reaction MoCp(CO)* → Mo(CO)* + (Cp)* on Mo(321) by rev-vdW-DF2 (remark: this method puts whole depositions too far uphill) → reaction energy (each species adsorbed separately) 0.10 eV
amorphous SiO2 with 4.1 OH per nm², tetraisopropoxohafnium adsorbed on a full inhibitor layer of bis(dimethylamino)dimethylsilane (bound by SiMe2(NMe2)2 + H* → SiC4H12N* + C2H7N; 2.1 per nm²), 1.45 nm² cell by ωB97M-V//r2SCAN+rVV10 (remark: not checked against measurements; one patch of a glass that a learned potential made; the slab has a lower form) → molecular adsorption energy (negative if bound) -1.25 eV
Ru_i in amorphous La<sub>2</sub>Si<sub>2</sub>O<sub>7</sub>, q = 0, ensemble mean over amorphous models, lowest-energy site in each by r²SCAN (remark: this method missed its lab check; a learned potential made the glass) → distance from Ru to its nearest atom 2.02 Å
zinc-blende GaAs [F-43m], B on Ga's site, neutral, 1e20 defects/cm³ by PBEsol (partly with r2SCAN force constants) + T-matrix and Boltzmann transport (remark: the same calculation in r2SCAN missed its lab check) → lattice thermal conductivity at 300 K (free paths limited by boundaries to 20 nm) 5.11 W/(m K), lattice thermal conductivity at 300 K (free paths limited by boundaries to 100 nm) 10.2 W/(m K), lattice thermal conductivity at 300 K (free paths limited by boundaries to 1000 nm) 18.6 W/(m K)